1. cubic ordered Ga0.75Al0.25P (space group #215), Sr_Ga, ordered phase of the alloy: r2SCAN with HSE06 band edges (remark: this method missed its lab check on levels) zero-phonon line (ZPL) for electron capture at q = 0 1.61 eV, relaxation energy for electron capture in charge state 0 0.26 eV, average vibrational quantum for electron capture by a centre of charge 0 20 meV, classical barrier for electron capture by multiphonon emission at a center of charge 0 1.73 eV, FWHM at 300 K of the luminescence from electron capture by a centre of charge 0 0.28 eV
2. tetragonal ordered In0.5Al0.5P (space group #115), Pt_In: DD-RSH-CAM zero-phonon line (ZPL) for electron capture at q = 0 1.26 eV, relaxation energy for electron capture in charge state 0 0.20 eV, average vibrational quantum for electron capture by a centre of charge 0 37 meV, Huang–Rhys factor S (lower bound, electron capture, q = 0) 5.3, classical barrier for electron capture by multiphonon emission at a center of charge 0 1.46 eV, vertical emission energy for radiative electron capture by the 0 state 1.07 eV
3. cubic ordered In0.75Al0.25As (space group #215), Ar_i, ordered phase of the alloy: r2SCAN+rVV10 with HSE06 band edges (remark: the carriers may be the host's own; a lower state may be missing) E_ZPL (hole capture, initial charge +1) 0.59 eV, Franck–Condon shift for hole capture at charge +1 0.70 eV, classical nonradiative hole-trapping barrier (defect charge +1 before capture) 0.00 eV
4. HfZrO4 (space group P21), interstitial Fe, an ordered alloy: DD-RSH-CAM (remark: a lower state may be missing; this method missed its lab check on levels) zero-phonon line (ZPL) for electron capture at q = +3 3.48 eV, relaxation energy for electron capture in charge state +3 1.25 eV, average vibrational quantum for electron capture by a centre of charge +3 67 meV, classical barrier for electron capture by multiphonon emission at a center of charge +3 1.00 eV, vertical emission energy for radiative electron capture by the +3 state 2.23 eV, FWHM at 300 K of the luminescence from electron capture by a centre of charge +3 0.74 eV
5. rhombohedral Bi2Te3 (space group R-3m), Ti on Bi's site: r2SCAN+rVV10 with HSE06 band edges (remark: this method missed its lab check on levels) E_ZPL (hole capture, initial charge 0) 0.52 eV, Franck–Condon shift for hole capture at charge 0 0.13 eV, emission FWHM at 300 K for hole capture in charge state 0 0.19 eV
6. ferroelectric SrBi2Ta2O9, Mn_Sr: r2SCAN with HSE06 band edges (remark: this method missed its lab check on levels) zero-phonon line (ZPL) for electron capture at q = +1 1.90 eV
7. cubic ordered AlSb0.125As0.875 (space group #216), Cr_i, ordered phase of the alloy: DD-RSH-CAM (remark: a lower state may be missing; a charge may not be stable; this method missed its lab check on levels) zero-phonon line (ZPL) for electron capture at q = +2 1.51 eV, relaxation energy for electron capture in charge state +2 0.25 eV, vertical emission energy for radiative electron capture by the +2 state 1.27 eV, FWHM at 300 K of the luminescence from electron capture by a centre of charge +2 0.28 eV
8. cubic ordered In0.25Al0.75As (space group #215), Sn_In, ordered phase of the alloy: r2SCAN with HSE06 band edges (remark: this method missed its lab check on levels) E_ZPL (hole capture, initial charge 0) 1.97 eV, Franck–Condon shift for hole capture at charge 0 0.14 eV, mean phonon energy ħω for hole capture at q = 0 29 meV, lower-bound Huang-Rhys factor for capture of a hole by the defect with charge 0 4.7, classical nonradiative hole-trapping barrier (defect charge 0 before capture) 6.20 eV, emission FWHM at 300 K for hole capture in charge state 0 0.21 eV
9. zinc-blende BAs, Br-for-As substitution: DD-RSH-CAM E_ZPL (hole capture, initial charge 0) 1.11 eV, Franck–Condon shift for hole capture at charge 0 0.12 eV, mean phonon energy ħω for hole capture at q = 0 48 meV, lower-bound Huang-Rhys factor for capture of a hole by the defect with charge 0 2.6, classical nonradiative hole-trapping barrier (defect charge 0 before capture) 1.96 eV, peak emission energy Eem for hole capture at charge 0 (if radiative) 0.98 eV
10. MgAl2O4 spinel (space group Fd-3m), Mn on Al's site: r2SCAN with HSE06 band edges (remark: this method missed its lab check on levels) zero-phonon line (ZPL) for electron capture at q = +1 3.81 eV, relaxation energy for electron capture in charge state +1 1.46 eV, average vibrational quantum for electron capture by a centre of charge +1 82 meV, Huang–Rhys factor S (lower bound, electron capture, q = +1) 17.7, classical barrier for electron capture by multiphonon emission at a center of charge +1 0.95 eV, FWHM at 300 K of the luminescence from electron capture by a centre of charge +1 0.85 eV
11. triclinic ordered GeSe0.25S0.75 (space group #2), F_i, ordered phase of the alloy: r2SCAN+rVV10 with HSE06 band edges (remark: a lower state may be missing) zero-phonon line (ZPL) for electron capture at q = 0 0.92 eV, relaxation energy for electron capture in charge state 0 0.50 eV
12. rhombohedral LaAlO3, Pt_La: HSE06 zero-phonon line (ZPL) for electron capture at q = 0 2.97 eV, relaxation energy for electron capture in charge state 0 1.29 eV, average vibrational quantum for electron capture by a centre of charge 0 72 meV, Huang–Rhys factor S (lower bound, electron capture, q = 0) 18.0, classical barrier for electron capture by multiphonon emission at a center of charge 0 0.55 eV, vertical emission energy for radiative electron capture by the 0 state 1.68 eV
13. luzonite-type Ga0.75Al0.25As, C_Al, ordered phase of the alloy: HSE06 (remark: a charge may not be stable; this method missed its lab check on levels) E_ZPL (hole capture, initial charge 0) 1.31 eV, Franck–Condon shift for hole capture at charge 0 0.17 eV, mean phonon energy ħω for hole capture at q = 0 26 meV, lower-bound Huang-Rhys factor for capture of a hole by the defect with charge 0 6.4, classical nonradiative hole-trapping barrier (defect charge 0 before capture) 1.93 eV, peak emission energy Eem for hole capture at charge 0 (if radiative) 1.14 eV
14. alpha-quartz GeO2 (space group #152), Cd_Ge: HSE06 zero-phonon line (ZPL) for electron capture at q = 0 2.95 eV
15. orthorhombic ordered Mg0.5Zn0.5O (space group #26), Ru_Mg, ordered phase of the alloy: DD-RSH-CAM E_ZPL (hole capture, initial charge 0) 4.03 eV, Franck–Condon shift for hole capture at charge 0 1.14 eV, mean phonon energy ħω for hole capture at q = 0 66 meV, lower-bound Huang-Rhys factor for capture of a hole by the defect with charge 0 17.2, classical nonradiative hole-trapping barrier (defect charge 0 before capture) 1.84 eV, peak emission energy Eem for hole capture at charge 0 (if radiative) 2.89 eV
16. GaAlSb2 (space group P-4m2), Ir on Ga's site, an ordered alloy: DD-RSH-CAM (remark: a lower state may be missing) E_ZPL (hole capture, initial charge -1) 0.71 eV, Franck–Condon shift for hole capture at charge -1 0.18 eV, mean phonon energy ħω for hole capture at q = -1 18 meV, classical nonradiative hole-trapping barrier (defect charge -1 before capture) 0.39 eV, peak emission energy Eem for hole capture at charge -1 (if radiative) 0.53 eV, emission FWHM at 300 K for hole capture in charge state -1 0.23 eV